r²SCAN gives the (310) surface of Zn16Si16Sb31N (C2) (remark: perhaps lowered by a distortion) a γ_surf of 0.7 J/m^2.
r²SCAN gives the (130) surface of CsErZnSe3 (Cmcm) a γ_surf of 0.3 J/m^2.
GGA-PBEsol predicts that the (10-11) surface of TaGe2 (P6222) has a γ_surf of 1.6 J/m^2.
r2SCAN+rVV10 predicts that the (100) surface of HgZn3Se4 (P-43m) has a γ_surf of 0.6 J/m^2.
r2SCAN+rVV10 predicts that the B3 O6 Sb1 (11-1) surface (C2) has a γ_surf of 0.9 J/m^2.
r2SCAN+rVV10 gives the Ag1 Ca3 Cu1 (120) surface (Pmc21) a γ_surf of 0.8 J/m^2.
r²SCAN gives the (131) surface of Zr3NiN (Cmcm) (no spin) a γ_surf of 2.1 J/m^2.
r²SCAN gives the antiperovskite Nd3InN (210) surface a γ_surf of 1.3 J/m^2.
r2SCAN+rVV10 gives the Cd1 Te3 Zn2 (22-1) surface (Cc) a γ_surf of 0.5 J/m^2.
r²SCAN gives the (100) surface of Bi16Mg7PtO48 (Fmmm) a γ_surf of 1.0 J/m^2.
r²SCAN predicts that the (100) surface of A15 Nb3Pt (Pm-3n) has a γ_surf of 2.5 J/m^2.
r²SCAN predicts that the Ga1 Gd1 Zn1 (10-12) surface (P63/mmc) has a γ_surf of 1.2 J/m^2.
r²SCAN gives the Hf2 N4 Zr1 (001) surface (Cmcm) a γ_surf of 1.6 J/m^2.
r2SCAN+rVV10 predicts that the (010) surface of SiTe (Cmc21) has a γ_surf of 0.2 J/m^2.
r²SCAN gives the Ga2 O6 Sr3 (011) surface (P21/c) (remark: perhaps lowered by a distortion) a γ_surf of 0.8 J/m^2.
r²SCAN gives the (150) surface of Ni2As (Cmc21) (no spin) a γ_surf of 1.2 J/m^2.
r2SCAN+D4 predicts that the ordered SbTe0.5S2.5 (010) surface (Cmcm) (remark: perhaps lowered by a distortion) has a γ_surf of 0.1 J/m^2.
r²SCAN gives the Cd12 Mg4 Se1 Te15 (11-20) surface (R3m) a γ_surf of 0.3 J/m^2.
r2SCAN+rVV10 predicts that the (110) surface of MgHgSe2 (I-42d) has a γ_surf of 0.5 J/m^2.
r2SCAN+rVV10 predicts that the Cu2 Se3 Sn1 Te1 Zn1 (023) surface (P1) (remark: may be polar) has a γ_surf of 0.6 J/m^2.
r2SCAN+rVV10 gives the Ba1 Cd1 Sb2 (301) surface (Pnma) a γ_surf of 0.6 J/m^2.
r2SCAN+rVV10 gives the Br1 Ga1 Te1 (010) surface (Pnnm) a γ_surf of 0.1 J/m^2.
r²SCAN predicts that the Cr3 Si3 V2 (121) surface (Ibam) has a γ_surf of 2.1 J/m^2.
r²SCAN gives the Ge1 In2 O6 Zn1 (11-23) surface (R3) a γ_surf of 1.4 J/m^2.
r2SCAN+rVV10 gives the Ac3 In1 Se6 (221) surface (Cmc21) a γ_surf of 0.6 J/m^2.
r2SCAN+rVV10 predicts that the (210) surface of C6N4 (P21/c) has a γ_surf of 0.2 J/m^2.
r²SCAN gives the Rh1 Sn1 Y1 (20-21) surface (P-62m) a γ_surf of 1.3 J/m^2.
r2SCAN+rVV10 predicts that the CuPt-type In0.5Ga0.5P (11-20) surface has a γ_surf of 0.8 J/m^2.
r²SCAN predicts that the Ca1 Hf1 O3 (01-12) surface (R3c) has a γ_surf of 1.5 J/m^2.
r²SCAN predicts that the CuPt-ordered GaAs0.5P0.5 (01-15) surface (R3m) (remark: may be polar) has a γ_surf of 1.1 J/m^2.
r²SCAN predicts that the (121) surface plane of monticellite (CaMgSiO4) (Pnma) has a γ_surf of 1.4 J/m^2.
r2SCAN+rVV10 gives the Ga3 Sc5 (112) surface (I4/mcm) a γ_surf of 1.5 J/m^2.